Relaxed structures from a DFT study of Al(CH3)Cl adsorbed on Al-terminated D023-ZrAl3(110)

They can include metastable forms and reference structures, such as a clean host or a free molecule. Learned potentials proposed many of the starting structures, and made any amorphous part.

A slab (Al67CClH3Zr18), relaxed in rev-vdW-DF2 with the first 48 atoms held:
90
Lattice="12.1265 0 0 -0.2084 12.1247 0 0 0 25" pbc="T T F"
Al 6.063 0 6
Al 0.993 1.01 6
Al 8.05 2.021 6
Al 2.979 3.031 6
Al 10.036 4.042 6
Al 4.966 5.052 6
Al -0.104 6.062 6
Al 6.952 7.073 6
Al 1.882 8.083 6
Al 8.938 9.094 6
Al 3.869 10.104 6
Al 10.925 11.114 6
Al 3.529 0.505 7.417
Zr 10.662 1.439 7.417
Zr 5.437 2.602 7.417
Al 0.444 3.537 7.417
Al 7.502 4.546 7.417
Zr 2.508 5.481 7.417
Zr 9.41 6.644 7.417
Al 4.416 7.579 7.417
Al 11.474 8.588 7.417
Zr 6.481 9.523 7.417
Zr 1.256 10.685 7.417
Al 8.389 11.62 7.417
Al 6.063 0 8.834
Al 0.993 1.01 8.834
Al 8.05 2.021 8.834
Al 2.979 3.031 8.834
Al 10.036 4.042 8.834
Al 4.966 5.052 8.834
Al -0.104 6.062 8.834
Al 6.952 7.073 8.834
Al 1.882 8.083 8.834
Al 8.938 9.094 8.834
Al 3.869 10.104 8.834
Al 10.925 11.114 8.834
Zr 3.451 0.581 10.25
Al 10.584 1.516 10.25
Al 5.515 2.525 10.25
Zr 0.522 3.46 10.25
Zr 7.423 4.623 10.25
Al 2.43 5.558 10.25
Al 9.488 6.567 10.25
Zr 4.495 7.502 10.25
Zr 11.396 8.665 10.25
Al 6.403 9.599 10.25
Al 1.334 10.608 10.25
Zr 8.467 11.543 10.25
Al 6.061 -0.001 11.585
Al 8.05 2.02 11.585
Al 10.039 4.044 11.584
Al 12.02 6.051 11.611
Al 1.875 8.083 11.571
Al 3.868 10.107 11.584
Al 1.005 1.024 11.723
Al 2.962 3.02 11.721
Al 4.976 5.066 11.714
Al 6.942 7.064 11.71
Al 8.963 9.109 11.74
Al 10.912 11.1 11.721
Zr 2.502 5.499 13.048
Zr 1.266 10.684 13.049
Zr 10.652 1.438 13.06
Zr 5.438 2.592 13.051
Zr 9.425 6.606 13.065
Zr 6.482 9.524 13.059
Al 11.445 8.62 13.343
Al 3.461 0.574 13.422
Al 0.483 3.514 13.424
Al 7.41 4.602 13.366
Al 4.467 7.53 13.372
Al 8.456 11.553 13.411
Al 8.037 2.006 14.241
Al 10.002 3.981 14.222
Al 1.923 8.104 14.215
Al 3.874 10.115 14.237
Al 5.854 12.122 14.239
Al -0.027 6.108 14.371
Al 0.998 1.028 14.547
Al 2.958 3.037 14.545
Al 4.962 5.07 14.535
Al 6.903 7.098 14.52
Al 8.943 9.08 14.585
Al 10.916 11.07 14.555
Al 9.506 6.299 15.853
Cl 11.724 6.384 16.704
H 7.498 5.567 17.339
C 8.537 5.882 17.52
H 9.052 5.076 18.067
H 8.511 6.764 18.181

A slab (Al67CClH3Zr18), relaxed in rev-vdW-DF2 with the first 48 atoms held:
90
Lattice="12.1265 0 0 -0.2084 12.1247 0 0 0 25" pbc="T T F"
Al 6.063 0 6
Al 0.993 1.01 6
Al 8.05 2.021 6
Al 2.979 3.031 6
Al 10.036 4.042 6
Al 4.966 5.052 6
Al -0.104 6.062 6
Al 6.952 7.073 6
Al 1.882 8.083 6
Al 8.938 9.094 6
Al 3.869 10.104 6
Al 10.925 11.114 6
Al 3.529 0.505 7.417
Zr 10.662 1.439 7.417
Zr 5.437 2.602 7.417
Al 0.444 3.537 7.417
Al 7.502 4.546 7.417
Zr 2.508 5.481 7.417
Zr 9.41 6.644 7.417
Al 4.416 7.579 7.417
Al 11.474 8.588 7.417
Zr 6.481 9.523 7.417
Zr 1.256 10.685 7.417
Al 8.389 11.62 7.417
Al 6.063 0 8.834
Al 0.993 1.01 8.834
Al 8.05 2.021 8.834
Al 2.979 3.031 8.834
Al 10.036 4.042 8.834
Al 4.966 5.052 8.834
Al -0.104 6.062 8.834
Al 6.952 7.073 8.834
Al 1.882 8.083 8.834
Al 8.938 9.094 8.834
Al 3.869 10.104 8.834
Al 10.925 11.114 8.834
Zr 3.451 0.581 10.25
Al 10.584 1.516 10.25
Al 5.515 2.525 10.25
Zr 0.522 3.46 10.25
Zr 7.423 4.623 10.25
Al 2.43 5.558 10.25
Al 9.488 6.567 10.25
Zr 4.495 7.502 10.25
Zr 11.396 8.665 10.25
Al 6.403 9.599 10.25
Al 1.334 10.608 10.25
Zr 8.467 11.543 10.25
Al 6.052 0.004 11.585
Al 8.049 2.024 11.589
Al 10.035 4.039 11.586
Al -0.098 6.062 11.587
Al 1.887 8.09 11.599
Al 3.866 10.091 11.561
Al 1.013 1.033 11.736
Al 2.967 3.026 11.719
Al 4.978 5.067 11.726
Al 6.934 7.052 11.72
Al 8.939 9.093 11.69
Al 10.917 11.107 11.706
Zr 9.419 6.624 13.043
Zr 6.467 9.533 13.046
Zr 10.661 1.439 13.064
Zr 5.45 2.601 13.05
Zr 2.5 5.497 13.061
Zr 1.274 10.68 13.069
Al 3.48 0.586 13.354
Al 0.497 3.502 13.377
Al 7.44 4.606 13.41
Al 4.47 7.527 13.427
Al 11.383 8.671 13.365
Al 8.461 11.547 13.442
Al 6.078 0.013 14.236
Al 8.055 2.019 14.242
Al 10.035 4.032 14.243
Al 12.016 6.071 14.244
Al 3.916 10.122 14.194
Al 1.857 8.072 14.253
Al 0.976 1.077 14.549
Al 2.963 3.02 14.544
Al 4.978 5.064 14.55
Al 6.941 7.055 14.543
Al 8.915 9.062 14.476
Al 10.911 11.148 14.625
Al 1.415 10.719 15.865
Cl 11.371 10.634 16.895
H 3.595 11.004 17.25
C 2.543 10.769 17.479
H 2.523 9.794 17.993
H 2.17 11.526 18.186

A slab (Al67CClH3Zr18), relaxed in rev-vdW-DF2 with the first 48 atoms held:
90
Lattice="12.1265 0 0 -0.2084 12.1247 0 0 0 25" pbc="T T F"
Al 6.063 0 6
Al 0.993 1.01 6
Al 8.05 2.021 6
Al 2.979 3.031 6
Al 10.036 4.042 6
Al 4.966 5.052 6
Al -0.104 6.062 6
Al 6.952 7.073 6
Al 1.882 8.083 6
Al 8.938 9.094 6
Al 3.869 10.104 6
Al 10.925 11.114 6
Al 3.529 0.505 7.417
Zr 10.662 1.439 7.417
Zr 5.437 2.602 7.417
Al 0.444 3.537 7.417
Al 7.502 4.546 7.417
Zr 2.508 5.481 7.417
Zr 9.41 6.644 7.417
Al 4.416 7.579 7.417
Al 11.474 8.588 7.417
Zr 6.481 9.523 7.417
Zr 1.256 10.685 7.417
Al 8.389 11.62 7.417
Al 6.063 0 8.834
Al 0.993 1.01 8.834
Al 8.05 2.021 8.834
Al 2.979 3.031 8.834
Al 10.036 4.042 8.834
Al 4.966 5.052 8.834
Al -0.104 6.062 8.834
Al 6.952 7.073 8.834
Al 1.882 8.083 8.834
Al 8.938 9.094 8.834
Al 3.869 10.104 8.834
Al 10.925 11.114 8.834
Zr 3.451 0.581 10.25
Al 10.584 1.516 10.25
Al 5.515 2.525 10.25
Zr 0.522 3.46 10.25
Zr 7.423 4.623 10.25
Al 2.43 5.558 10.25
Al 9.488 6.567 10.25
Zr 4.495 7.502 10.25
Zr 11.396 8.665 10.25
Al 6.403 9.599 10.25
Al 1.334 10.608 10.25
Zr 8.467 11.543 10.25
Al 6.055 0.003 11.588
Al 8.044 2.029 11.619
Al 10.029 4.049 11.555
Al 12.021 6.051 11.58
Al 1.879 8.079 11.587
Al 3.868 10.102 11.586
Al 1.006 1.018 11.719
Al 2.968 3.019 11.715
Al 4.973 5.062 11.701
Al 8.953 9.093 11.729
Al 10.903 11.1 11.725
Al 6.936 7.048 11.756
Zr 5.433 2.591 13.033
Zr 2.517 5.488 13.05
Zr 10.65 1.457 13.052
Zr 9.414 6.593 13.105
Zr 6.48 9.533 13.063
Zr 1.261 10.669 13.05
Al 7.446 4.539 13.191
Al 3.461 0.559 13.405
Al 0.557 3.461 13.392
Al 4.475 7.513 13.381
Al 11.388 8.655 13.45
Al 8.432 11.601 13.44
Al 6.06 0.016 14.241
Al 10.16 4.006 14.164
Al -0.045 6.081 14.222
Al 1.894 8.088 14.239
Al 3.871 10.106 14.242
Al 8.034 2.086 14.4
Al 1.002 1.011 14.544
Al 2.993 3.013 14.548
Al 5.022 5.05 14.534
Al 8.905 9.135 14.548
Al 10.91 11.126 14.545
Al 6.881 7.119 14.626
Al 8.582 5.497 15.876
Cl 7.939 3.255 16.552
C 9.258 6.093 17.63
H 9.655 7.117 17.553
H 10.065 5.432 17.983
H 8.463 6.086 18.392
